Calculated properties

* the reaction Ru(CH3)Cp(CO)2(g) + 14 N2O(g) → Ru(s) + 8 CO2(g) + 4 H2(g) + 14 N2(g): r2SCAN+rVV10//rev-vdW-DF2 (remark: this method missed its lab check, putting depositions too far uphill) ΔE_el for the reaction -33.77 eV, Gibbs free energy change at 200 °C for gaseous reactants and products each at 1 bar -42.18 eV, Gibbs free energy change at 300 °C for gaseous reactants and products each at 1 bar -43.66 eV, Gibbs free energy change at 400 °C for gaseous reactants and products each at 1 bar -45.18 eV
* reaction 2 RuCp2(g) + 6 SiH3Cl(g) → Ru2Si3(s) + 3 SiCl2(g) + 10 C2H2(g) + 9 H2(g): RPBE//rev-vdW-DF2 (remark: this method missed its lab check, putting depositions too far uphill) ΔE_el for the reaction 20.23 eV, Gibbs free energy change at 200 °C for gaseous reactants and products each at 1 bar 8.95 eV, Gibbs free energy change at 300 °C for gaseous reactants and products each at 1 bar 6.87 eV, Gibbs free energy change at 400 °C for gaseous reactants and products each at 1 bar 4.76 eV